{"formula": "tetragonal Tl4PbSe3", "sg": "I4/mcm, No. 140", "xc": "r2SCAN+rVV10", "second-order elastic constant C11 [GPa]": 63.6, "second-order elastic constant C12 [GPa]": 28.7, "second-order elastic constant C13 [GPa]": 27.9, "second-order elastic constant C33 [GPa]": 55.7, "second-order elastic constant C44 [GPa]": 20.6, "second-order elastic constant C66 [GPa]": 18.4}
{"formula": "Ir4ZnAl3", "sg": "Pmmm", "xc": "r²SCAN", "second-order elastic constant C11 [GPa]": 420, "second-order elastic constant C12 [GPa]": 164, "second-order elastic constant C13 [GPa]": 164, "second-order elastic constant C22 [GPa]": 432, "second-order elastic constant C23 [GPa]": 144, "second-order elastic constant C33 [GPa]": 430}
{"formula": "Cu2SnF8", "sg": "C2/m", "xc": "r²SCAN", "second-order elastic constant C44 [GPa]": 15.9, "second-order elastic constant C55 [GPa]": 13.9, "second-order elastic constant C66 [GPa]": 24.6, "second-order elastic constant C15 [GPa]": -22.3, "second-order elastic constant C25 [GPa]": -1.8, "second-order elastic constant C35 [GPa]": -3.8}
{"formula": "hexagonal Ca3PtAl3Ge2", "sg": "P-62m, No. 189", "xc": "r²SCAN", "second-order elastic constant C11 [GPa]": 131, "second-order elastic constant C12 [GPa]": 36.4, "second-order elastic constant C13 [GPa]": 49.8, "second-order elastic constant C33 [GPa]": 156, "second-order elastic constant C44 [GPa]": 73.3}
{"formula": "hexagonal Mg3Pd", "sg": "P63/mmc, No. 194", "xc": "r²SCAN", "second-order elastic constant C11 [GPa]": 97.7, "second-order elastic constant C12 [GPa]": 58.3, "second-order elastic constant C13 [GPa]": 37.1, "second-order elastic constant C33 [GPa]": 114, "second-order elastic constant C44 [GPa]": 13.3}
{"formula": "YAu2Ga", "sg": "P63/mmc", "xc": "r²SCAN", "second-order elastic constant C11 [GPa]": 161, "second-order elastic constant C12 [GPa]": 96.6, "second-order elastic constant C13 [GPa]": 74.4, "second-order elastic constant C33 [GPa]": 168, "second-order elastic constant C44 [GPa]": 40.6}
{"formula": "orthorhombic PtGeTe", "sg": "Pca21, No. 29", "xc": "r²SCAN", "second-order elastic constant C44 [GPa]": 58.1, "second-order elastic constant C55 [GPa]": 64.7, "second-order elastic constant C66 [GPa]": 58.7}
{"formula": "monoclinic BaSrSiSe4", "sg": "P21/m, No. 11", "xc": "r2SCAN+rVV10", "second-order elastic constant C11 [GPa]": 60.1, "second-order elastic constant C12 [GPa]": 16.4, "second-order elastic constant C13 [GPa]": 25.8, "second-order elastic constant C22 [GPa]": 63.1, "second-order elastic constant C23 [GPa]": 17.4, "second-order elastic constant C33 [GPa]": 49.0}
{"formula": "monoclinic SrSiS3", "sg": "C2/m, No. 12", "xc": "r²SCAN", "second-order elastic constant C11 [GPa]": 49.3, "second-order elastic constant C12 [GPa]": 22.6, "second-order elastic constant C13 [GPa]": 29.9, "second-order elastic constant C22 [GPa]": 93.1, "second-order elastic constant C23 [GPa]": 28.7, "second-order elastic constant C33 [GPa]": 55.3}
{"formula": "rhombohedral Cr2Rh2N", "sg": "R-3m, No. 166", "xc": "r²SCAN", "second-order elastic constant C11 [GPa]": 401, "second-order elastic constant C12 [GPa]": 105, "second-order elastic constant C13 [GPa]": 111, "second-order elastic constant C33 [GPa]": 463, "second-order elastic constant C44 [GPa]": 109, "second-order elastic constant C14 [GPa]": 19.3}
{"formula": "orthorhombic Pd5Au6Zn", "sg": "Cmmm, No. 65", "xc": "r²SCAN", "second-order elastic constant C11 [GPa]": 195, "second-order elastic constant C12 [GPa]": 143, "second-order elastic constant C13 [GPa]": 153, "second-order elastic constant C22 [GPa]": 193, "second-order elastic constant C23 [GPa]": 155, "second-order elastic constant C33 [GPa]": 186}
{"formula": "monoclinic YC2 (yttrium dicarbide)", "sg": "C2/m, No. 12", "xc": "r²SCAN", "second-order elastic constant C46 [GPa]": -9.1}